Computed values

CoLu$_{4}$O$_{12}$Sc$_{2}$ (space group No. 1) was studied in HSE12s, where its largest single-site spin moment (m$_{max}$) equals 2.516 Bohr magnetons.

CGd$_{2}$N$_{2}$O$_{2}$ (space group No. 164) was studied in optB86b-vdW+U+SOC, where its largest single-site spin moment (m$_{max}$) equals 6.801 Bohr magnetons and its largest orbital moment magnitude on any atom equals 0.008 Bohr magnetons.

CrO$_{6}$Pd$_{2}$ (space group No. 12) (spins antiparallel between neighbouring (010) planes) was studied in r2SCAN+rVV10, where its largest single-site spin moment (m$_{max}$) equals 2.214 Bohr magnetons and its energy difference ΔE relative to the ferromagnetically initialised solution equals -7.19 meV per Cr atom.

Co$_{2}$CrGaO$_{6}$ (space group No. 146) (under biaxial strain of -0.8% in the (0001) plane) was studied in WC, where its largest single-site spin moment (m$_{max}$) equals 2.439 Bohr magnetons.

Within HSE, AgCrP$_{2}$S$_{6}$ (space group No. 13) (-2.4% [001] uniaxial strain) (remark: not the ground state) is found to have a largest single-site spin moment (m$_{max}$) of 2.867 Bohr magnetons.

Within HLE17, KAgRuCl6 (space group P312) (remark: doubtful: the cells may be in different spin or electronic states, so their differences needn't come from the stated change) is found to have a largest single-site spin moment (m$_{max}$) of 1.486 Bohr magnetons.

Within r²SCAN, KO$_{6}$OsW (space group No. 149) (remark: doubtful: two programs disagree under PBEsol) is found to have a largest single-site spin moment (m$_{max}$) of 2.143 Bohr magnetons.

Within WC, Cs2NiF5 (space group P4/mmm) is found to have a largest single-site spin moment (m$_{max}$) of 0.620 Bohr magnetons.

Within AM05, CoCrRhSe$_{4}$ (space group No. 8) (120° spiral magnetic order) is found to have a largest single-site spin moment (m$_{max}$) of 2.329 Bohr magnetons and a relative energy (ferromagnetic start = 0) of 10.51 meV per Cr atom.

Within RS-DDH, CsK$_{2}$MnS$_{4}$ (space group No. 121) is found to have a largest single-site spin moment (m$_{max}$) of 2.457 Bohr magnetons.

Heusler Co$_{2}$FeGe ((110) plane strained biaxially by -3%, remaining dimensions unchanged) was studied in r²SCAN, where its largest single-site spin moment (m$_{max}$) equals 3.071 Bohr magnetons, its ΔE vs. the undeformed cell equals 36.33 meV/atom and its mean in-plane stress (negative in compression) equals -17.98 GPa.

CoLiSnTi (space group No. 216) (at the lattice parameters of LiTiRhSn) was studied in r²SCAN, where its largest single-site spin moment (m$_{max}$) equals 0.745 Bohr magnetons, its Hill-averaged Poisson ratio equals 0.134, its polycrystalline P-wave velocity equals 4.425 km s⁻¹, its shear sound speed (polycrystalline) equals 2.877 km s⁻¹ and its Θ$_{D}$ (elastic) equals 377.3 K.

Within BEEF-vdW, Ba2MnO4 (space group I4/mmm) is found to have a largest single-site spin moment (m$_{max}$) of 2.623 Bohr magnetons.

CuAu-I-type MnPt (under biaxial strain of +3% in the (100) plane) was studied in HSE, where its largest single-site spin moment (m$_{max}$) equals 4.329 Bohr magnetons. When unstrained MnPt (P4/mmm) is measured, the ordered moment is 4.3 μB (for Mn, atomically ordered).

F$_{6}$FeRb (space group No. 166) (parallel magnetic moments) was studied in GGA-PBEsol, where its largest single-site spin moment (m$_{max}$) equals 2.300 Bohr magnetons.

A sheet of PuI3 was studied in PBEsol+U, where its largest single-site spin moment (m$_{max}$) equals 5.132 Bohr magnetons.

Within HSE03, S$_{8}$VW$_{3}$ (space group No. 187) is found to have a largest single-site spin moment (m$_{max}$) of 1.104 Bohr magnetons.

GeMnSe$_{4}$ (space group No. 12) (spins antiparallel between neighbouring (001) planes) was studied in HSE, where its largest single-site spin moment (m$_{max}$) equals 3.706 Bohr magnetons.

Within B1WC, Cs$_{2}$F$_{5}$Fe (space group No. 123) (at the lattice parameters of Rb$_{2}$FeF$_{5}$) is found to have a largest single-site spin moment (m$_{max}$) of 4.234 Bohr magnetons.

Within r2SCAN-L, Ag$_{2}$Cu$_{3}$Ru (space group No. 156) (under biaxial strain of +1.2% in the (0001) plane) (remark: doubtful) is found to have a largest single-site spin moment (m$_{max}$) of 0.928 Bohr magnetons.

IrO$_{6}$Sr$_{3}$ (space group No. 225) was studied in r2SCAN-L, where its largest single-site spin moment (m$_{max}$) equals 1.542 Bohr magnetons.

Within LDA, Cl$_{6}$FeTl (space group No. 148) is found to have a largest single-site spin moment (m$_{max}$) of 3.568 Bohr magnetons.

Mg4VO5 (space group I4/m) (spins parallel) was studied in GGA-PBEsol, where its largest single-site spin moment (m$_{max}$) equals 2.540 Bohr magnetons.

Ba$_{2}$CrNbO$_{6}$ (space group No. 225) (+1.6% strain along [111], no Poisson relaxation) was studied in r2SCAN+rVV10 (remark: not the ground state), where its largest single-site spin moment (m$_{max}$) equals 2.768 Bohr magnetons.